Computed values

According to an optimally tuned hybrid with spin-orbit coupling, ScWN3 (No. 161) has a computed band-gap energy of 2.1 eV.
According to HSE06+D3, InRe7Te8Se8Cl32 (No. 1) has a computed minimum direct band gap of 1.65 eV and a ρ of 4.56 g/cm3.
At the r2SCAN+rVV10 level, BiSc2O3Cl3 (No. 157) shows a formation energy per atom of -2.6 eV per atom.
According to r2SCAN, Rh5AgSn2 (No. 123) has a computed band-gap energy of 0.0 eV.
At the r2SCAN level, LiMg2InF8 (P2/c) shows a magnetization M of 0.0 Bohr magnetons per atom.
At the r2SCAN+rVV10 level, BaZn3O4 (No. 40) shows a mean atomic volume of 14 Å³/atom.
According to r2SCAN, GaAlSiO5 (No. 62) has a mean atomic volume of 11 Å³/atom.
According to r2SCAN, the (111) surface of Ir5Si4 (P4/m) has an E_surf of 1.1 J m⁻².
At the r2SCAN+rVV10 level, Mg7Zn2As2Te6 (No. 164) shows a magnetization M of 0.0 Bohr magnetons per atom.
According to r2SCAN+rVV10, Pr2TeF4 (R-3m) has a ρ of 6.67 g/cm3 and an E_compound − E_competing phases of -12 meV per atom.
According to r2SCAN, Co10GaB3 (No. 225) has a ρ of 8.27 g/cm3, an E_compound − E_competing phases of 64 meV per atom, a cohesive energy E_c of 4.99 eV per atom and a Fermi-level density of states of 0.92 per eV per atom.
According to the study of doping limits (r2SCAN, against HSE06's band edges), Cu2Th3S7 (P63) has an E_F − E_V at the p-type doping limit of -0.16 eV and a CBM energy minus n-type Fermi-level pinning energy of 0.42 eV.
At the r2SCAN level, HfTiZn3Ga2Ge (Pmmm) shows a magnetization M of 0.0 Bohr magnetons per atom.
At the G0W0@r2SCAN level, Y3ScO6 (No. 206) shows a computed G₀W₀ gap of 5.94 eV.
According to r2SCAN+rVV10, NaCuReCl6 (No. 4) has a ρ of 3.87 g/cm3, an E_compound − E_competing phases of 38 meV per atom and a cohesive energy E_c of 3.47 eV per atom.
According to r2SCAN+rVV10, the (010) surface of TlBO3 (C2/c) (remark: about 0.6 eV less on a face of like energy; the crystal distorts in a learned potential) has a semilocal ionization energy of 7.35 eV and an EA (semi-local DFT) of 5.83 eV.